Simulation summary

1. amorphous 1:4:1 indium-gallium-zinc oxide, 18 O atoms (those within 4 Å of the defect) at an O vacancy with one H 2.5 Å away (charge +1; as H on metal; the missing O was bonded to 3 Ga; the metals nearest to the vacant site are Ga at 1.8 Å, Ga at 2.2 Å, Ga at 2.3 Å, Zn at 2.8 Å and Ga at 3.1 Å): r2SCAN meta-GGA (remark: not checked against measurements; a learned potential made the glass; without the cell's charged background, about 0.2 eV higher per unit of positive charge) mean initial-state ΔEB(O 1s) relative to the same atoms with no defect -0.02 eV
2. amorphous In-Zn-O with In:Zn = 2:1, 12 non-hydroxyl O atoms (those within 4 Å of the defect) at interstitial H (charge +1; as a hydroxyl; nearest metals Zn at 2.4 Å, In at 2.6 Å, Zn at 2.8 Å, In at 2.9 Å and In at 2.9 Å): r2SCAN meta-GGA (remark: not checked against measurements; a learned potential made the glass; without the cell's charged background, about 0.2 eV higher per unit of positive charge) mean initial-state ΔEB(O 1s) relative to the same atoms with no defect 0.14 eV